DFT results

DD-RSH-CAM run on zinc blende Ge0.5Si0.5 (space group No. 216), substitutional Ba impurity at the Ge site (BaGe) (remark: not converged with the cell's size) finished: zero-phonon transition energy for electron capture by the q = 0 defect = 0.55 eV, reorganization energy for electron capture by the q = 0 defect = 0.21 eV, average phonon energy for electron capture in charge state 0 = 20 meV, classical barrier for nonradiative electron capture in the 0 charge state = 0.14 eV, PL peak position for radiative electron capture by the 0 charge state = 0.34 eV, emission linewidth at room temperature for electron capture by the 0 charge state = 0.25 eV
PBEsol run on perovskite SrTiO3:Hf (1 Hf_Ti per 4 f.u.), stress-free, space group P1, pseudocubic axes a ≤ b ≤ c (remark: the same calculation in r2SCAN+rVV10 missed its lab check; the cell is polar, so this may be a frozen ferroelectric's response; omits the quantum motion that keeps real SrTiO3 non-polar) finished: frequency of the soft mode polarized along a = 90 cm^-1, soft TO mode frequency for E ∥ b = 92 cm^-1, c-axis soft-mode frequency = 45 cm^-1, soft-mode fraction of the ionic dielectric tensor component ε_ion,aa = 0.20, relative contribution of the soft mode to the lattice dielectric constant along b = 0.17, fraction of the c-axis ionic permittivity due to the soft mode = 0.18
r2SCAN+rVV10 run on α-PbO2-type TiO2 with 4 Ta for Ti and 1 Ti vacancy in 12 formula units, lowest arrangement found, stress-free, space group P1 (remark: not checked against measurements; the α-PbO2-type cell's phonons weren't tested) finished: average distance from Ti to its bonded neighbors = 1.935 angstrom, effective number of neighbours coordinating titanium = 5.3, average distance from Ta to its bonded neighbors = 1.964 angstrom, effective number of neighbours coordinating tantalum = 5.5
LDA + Landauer transport run on substitutional Mn on the Mo site at the (112)[1-10] symmetric tilt grain boundary of C11b MoSi2, boundary loaded with 1.22 solute atoms per nm² (remark: the same calculation in r2SCAN missed its lab check on pure metals' clean boundaries; the functionals differ widely on the added resistance; what a magnetic solute adds depends strongly on the functional; the functionals differ on the solute's moment; may not be converged; sensitive to the cell, as the crystal has few channels; its magnetic state is unsure) finished: specific resistance for spin-up electrons = 29.6 fΩ m², RA_↓ = 29.6 fΩ m²
ωB97X-D3(BJ) run on gaseous Co(MeCp), name: (methylcyclopentadienyl)cobalt finished: shortest Co–C bond length (central atom to ligand) = 2.116 angstrom, center-to-ligand d_max(Co–C) = 2.122 angstrom
r2SCAN+rVV10 run on unsupported MgO(110) film (NaCl structure, Fm-3m, 10 cation layers), (2×2) surface cell of 50 Å², 5 H2O adsorbed per side (remark: not checked against measurements) finished: effective coordination number (ECoN) of cation layer 1, counted from the surface (average of the two surfaces) = 5.8, effective coordination number (ECoN) of cation layer 2, counted from the surface (average of the two surfaces) = 6.0, effective coordination number (ECoN) of cation layer 3, counted from the surface (average of the two surfaces) = 6.0, effective coordination number (ECoN) of cation layer 4, counted from the surface (average of the two surfaces) = 6.0, effective coordination number (ECoN) of cation layer 5, counted from the surface (average of the two surfaces) = 6.0
HSE06-D3(BJ)//r2SCAN+rVV10 run on OH-terminated a-MoO3 (4.1 OH/nm²) as a model for molybdenum native oxide, reaction butanal → C4H7O* + H* (by C-H scission), in-plane cell area 1.46 nm² (remark: r2SCAN+rVV10 missed its lab check on barriers; from a constrained structure, not a true saddle; its electronic state is in doubt; one patch of a glass that a learned potential made) finished: reaction barrier from the adsorbed state = 2.16 eV, transition-state energy relative to the separated reactants = 1.23 eV
HSE06 ΔSCF on r2SCAN+rVV10 geometries run on bare Si(100), with buckled dimers (p(2×2)), C atom (bonded to 2 O and C, and to Si of the surface) of intact adsorbed EtCOOH, coverage 0.85 per nm² (remark: not checked against measurements) finished: core-level C 1s binding-energy shift (relative to C bonded to 2 O and C in gaseous EtCOOH) = -3.55 eV
RPBE run on Rh (fcc) sigma-9 (114)[1-10] symmetric tilt boundary containing Cu, 1 solute atom per 1.23 nm² (remark: the same calculation in r2SCAN missed its lab check) finished: segregation energy at the most stable site, relative to a substitutional site in bulk Rh (negative = favorable segregation) = -0.22 eV
ωB97M-V//r2SCAN+rVV10 run on HfI4 adsorbed on amorphous SiO2 with 4.1 OH per nm², coverage 0.69 per nm², intact (remark: the same calculation in r2SCAN+rVV10 missed its lab check; one small patch, and a learned potential made the glass; the surface is metastable, as it has a lower form) finished: binding energy to the surface (negative if bound) = -1.52 eV
rev-vdW-DF2 run on adsorbed CH3O on Ru(10-15) finished: shortest interfacial O–Ru bond, adsorbate O to surface Ru = 2.07 angstrom, length of the C–H bond in the adsorbed state = 1.10 angstrom, length of the C–O bond in the adsorbed state = 1.43 angstrom
RPBE on r2SCAN+rVV10 geometries run on a shorted capacitor of polar (Pca21) Hf0.5Zr0.5O2 (001) between W(110) electrodes, 8 cation planes thick, ordered alloy, bcc W strained to fit the film, abrupt single-domain model, polarization counted from cubic fluorite, with Ta in place of all the outermost cations and 1/2 O added for each outermost cation at its top interface (remark: not checked against measurements; such voltages were far off in lab checks, mostly with the wrong sign) finished: built-in voltage (ΦBn,top − ΦBn,bottom)/q at D = 0 = -0.19 V